Simulation summary

transition-state theory on ωB97M-V//r2SCAN+rVV10 run on amorphous Si3N4 with 4.3 NH2 and 4.3 NH per 100 Å² of surface, Mo(CO)6 adsorbed on a full inhibitor layer of butyltrihydroxysilane (bound by Si(nBu)(OH)3 + NH2* → SiC4H11O3* + NH3; 3.4 per nm²), less one molecule per cell,, 1.16 nm² slab cell, gas phase at 10 Pa (remark: not checked against measurements; one patch of a glass that a learned potential made; the reference layer relaxed to a lower form; the slab has a lower form; with estimated vibrations) finished: log10 of the equilibrium fractional coverage of the molecular (non-dissociated) precursor state at 250 °C, ignoring its reactions = -4.9
transition-state theory on optB88-vdW//r2SCAN+rVV10 run on a-HfO2 (6.7 OH/nm²), tricarbonyl(trimethylenemethane)ruthenium adsorbed on a full inhibitor layer of trimethoxy(propyl)silane (bound by Si(nPr)(OMe)3 + H* → SiC5H13O2* + CH4O; 2.5 per nm²), 1.19 nm² slab cell, gas phase at 10 Pa (remark: not checked against measurements; one patch of a glass that a learned potential made; with estimated vibrations) finished: log10 of the equilibrium fractional coverage of the molecular (non-dissociated) precursor state at 250 °C, ignoring its reactions = -8.0
transition-state theory on HSE06-D3(BJ)//r2SCAN+rVV10 run on a-Al2O3 (7.2 OH/nm²), diethyl disulfide adsorbed, 1.11 nm² slab cell, gas phase at 10 Pa (remark: not checked against measurements; one patch of a glass that a learned potential made; the slab has a lower form) finished: log10 of the equilibrium fractional coverage of the molecular (non-dissociated) precursor state at 250 °C, ignoring its reactions = -2.3
transition-state theory on optB88-vdW//r2SCAN+rVV10 run on a-SiO2 (4.1 OH/nm²), MoO2Br2 adsorbed on a full inhibitor layer of acetic acid (bound by AcOH + OH* → C2H3O2* + H2O; 3.4 per nm²), 1.45 nm² slab cell, gas phase at 10 Pa (remark: not checked against measurements; one patch of a glass that a learned potential made; the slab has a lower form; with estimated vibrations) finished: log10 of the equilibrium fractional coverage of the molecular (non-dissociated) precursor state at 400 °C, ignoring its reactions = -7.2
transition-state theory on rev-vdW-DF2//r2SCAN+rVV10 run on bare Mo(110), MoO2Cl2 adsorbed on a full inhibitor layer of hexafluoroacetylacetone (enol) (bound by Hhfac → C5HO2F6* + ½ H2; 2.6 per nm²), less one molecule per cell,, 1.54 nm² cell, gas at 10 Pa (remark: not checked against measurements; with estimated vibrations) finished: log10 of the equilibrium fractional coverage of the molecular (non-dissociated) precursor state at 400 °C, ignoring its reactions = 0.0
transition-state theory on optB88-vdW//r2SCAN+rVV10 run on amorphous Ta2O5 with 4.7 OH per nm², H2 adsorbed on a full inhibitor layer of acetylacetone (enol) (bound by Hacac + OH* → C5H7O2* + H2O; 3.1 per nm²), 1.27 nm² cell, gas at 10 Pa (remark: r2SCAN+rVV10 missed its lab check on layers' densities and losses; one patch of a glass that a learned potential made; the slab has a lower form) finished: log10 of the equilibrium fractional coverage of the molecular (non-dissociated) precursor state at 250 °C, ignoring its reactions = -6.9
transition-state theory on optB88-vdW//r2SCAN+rVV10 run on bare Cu(111), tetrakis(ethylmethylamido)hafnium adsorbed on a full inhibitor layer of acetic acid (bound by AcOH → C2H3O2* + ½ H2; 6.7 per nm²), less one molecule per cell,, 1.48 nm² cell, gas at 10 Pa (remark: not checked against measurements; with estimated vibrations) finished: log10 of the equilibrium fractional coverage of the molecular (non-dissociated) precursor state at 250 °C, ignoring its reactions = -8.0
transition-state theory on r2SCAN+rVV10 run on bare W(110), H2 adsorbed on a full inhibitor layer of acetylacetone (enol) (bound by Hacac → C5H7O2* + ½ H2; 2.7 per nm²), 1.48 nm² cell, gas at 10 Pa (remark: this method missed its lab check on layers' densities and losses) finished: log10 of the equilibrium fractional coverage of the molecular (non-dissociated) precursor state at 250 °C, ignoring its reactions = -7.6
transition-state theory on rev-vdW-DF2//r2SCAN+rVV10 run on a-TiO2 (4.1 OH/nm²), MoO2Cl2 adsorbed on a full inhibitor layer of trimethoxy(propyl)silane (bound by Si(nPr)(OMe)3 + H* → SiC5H13O2* + CH4O; 2.0 per nm²), less one molecule per cell,, 1.46 nm² slab cell, gas phase at 10 Pa (remark: not checked against measurements; one patch of a glass that a learned potential made; with estimated vibrations) finished: log10 of the equilibrium fractional coverage of the molecular (non-dissociated) precursor state at 400 °C, ignoring its reactions = -6.2
transition-state theory on rev-vdW-DF2//r2SCAN+rVV10 run on bare Ru(0001), MoO2Cl2 adsorbed on a full inhibitor layer of 3-hexyne (bound by hexyne → C6H9* + ½ H2; 3.2 per nm²), less one molecule per cell,, 1.57 nm² cell, gas at 10 Pa (remark: not checked against measurements; with estimated vibrations) finished: log10 of the equilibrium fractional coverage of the molecular (non-dissociated) precursor state at 400 °C, ignoring its reactions = -9.8
transition-state theory on rev-vdW-DF2//r2SCAN+rVV10 run on bare TiN(100), butanal adsorbed, 1.16 nm² cell, gas at 10 Pa (remark: not checked against measurements) finished: log10 of the equilibrium fractional coverage of the molecular (non-dissociated) precursor state at 250 °C, ignoring its reactions = -3.3
transition-state theory on rev-vdW-DF2//r2SCAN+rVV10 run on AlN(0001) with 75% of the surface Al atoms bearing NH2 and 25% bearing NH3, tricarbonyl(2,3-dimethylbutadiene)ruthenium adsorbed, 1.00 nm² slab cell, gas phase at 10 Pa (remark: not checked against measurements; the polar slab has an unscreened field) finished: log10 of the equilibrium fractional coverage of the molecular (non-dissociated) precursor state at 250 °C, ignoring its reactions = -9.4